harmonic transition-state theory on rev-vdW-DF2 run on MoO(CH3)Cl(a) → MoO(CH3)(a) + Cl(a) on the Mo(110) facet (remark: this method missed its lab check on barriers) finished: log10 of the forward rate constant in s⁻¹ (200 °C) = 11.0, log10 of the forward rate constant in s⁻¹ (300 °C) = 11.4, log10 of the forward rate constant in s⁻¹ (400 °C) = 11.7, log10 of the backward rate constant in s⁻¹ (300 °C, per site at unit coverages) = 6.9